First-principles data

Formula & Symmetry & System & Method & Remark & Result \\
\hline
C-type yttrium oxide & - & Bi$_{Y}$ defect, at the 8a Wyckoff position with 6 O nearest neighbours, average distance 2.28 Å & r2SCAN meta-GGA & - & distance from the Bi atom to its nearest neighbour, O (charge +2) 2.14 Å; displacement of the Bi atom from the lattice site (charge +2) 0.01 Å \\
monoclinic HfO2 & P21/c & Bi on Hf's site & DD-RSH-CAM & - & distance from the Bi atom to its nearest neighbour, O (charge +1) 2.05 Å; displacement of the Bi atom from the lattice site (charge +1) 0.03 Å; distance from the Bi atom to its nearest neighbour, O (charge -1) 2.14 Å; displacement of the Bi atom from the lattice site (charge -1) 0.09 Å \\
zinc orthostannate & #91 & Bi$_{Sn}$ defect & HSE06 hybrid DFT & - & distance from the Bi atom to its nearest neighbour, O (charge +1) 2.05 Å; displacement of the Bi atom from the lattice site (charge +1) 0.01 Å; distance from the Bi atom to its nearest neighbour, O (charge 0) 2.14 Å; displacement of the Bi atom from the lattice site (charge 0) 0.08 Å; distance from the Bi atom to its nearest neighbour, O (charge -1) 2.21 Å; displacement of the Bi atom from the lattice site (charge -1) 0.14 Å \\
zinc oxide & - & Bi$_{Zn}$ defect & DD-RSH-CAM & this charge state isn't settled & distance from the Bi atom to its nearest neighbour, O (charge +3) 1.96 Å; displacement of the Bi atom from the lattice site (charge +3) 0.07 Å; distance from the Bi atom to its nearest neighbour, O (charge +2) 2.08 Å; displacement of the Bi atom from the lattice site (charge +2) 0.00 Å \\
indium gallium zinc oxide & #160 & Bi$_{Zn}$ defect & DD-RSH-CAM & - & distance from the Bi atom to its nearest neighbour, O (charge +3) 1.98 Å; displacement of the Bi atom from the lattice site (charge +3) 0.06 Å; distance from the Bi atom to its nearest neighbour, O (charge +2) 2.08 Å; displacement of the Bi atom from the lattice site (charge +2) 0.01 Å; distance from the Bi atom to its nearest neighbour, O (charge +1) 2.17 Å; displacement of the Bi atom from the lattice site (charge +1) 0.03 Å \\
α-quartz silica & - & Bi$_{Si}$ defect & DD-RSH-CAM & - & distance from the Bi atom to its nearest neighbour, O (charge -3) 2.09 Å; displacement of the Bi atom from the lattice site (charge -3) 0.87 Å \\
beta-Ga2O3 & C2/m & Bi on Ga's site, on the 4i site with 6 O neighbours at a mean 2.00 Å & r2SCAN meta-GGA & - & distance from the Bi atom to its nearest neighbour, O (charge +2) 2.07 Å; displacement of the Bi atom from the lattice site (charge +2) 0.04 Å; distance from the Bi atom to its nearest neighbour, O (charge +1) 2.16 Å; displacement of the Bi atom from the lattice site (charge +1) 0.13 Å; distance from the Bi atom to its nearest neighbour, O (charge 0) 2.23 Å; displacement of the Bi atom from the lattice site (charge 0) 0.19 Å \\